DFT results

hexagonal Na3P in P63/mmc
functional: GW (G0W0 from PBE)
calculated bandgap energy: 1.00 eV

Rh3Cu in I4/mmm, (100) surface, 3.7 Å film
functional: optB88-vdW
calculated bandgap energy: 0.00 eV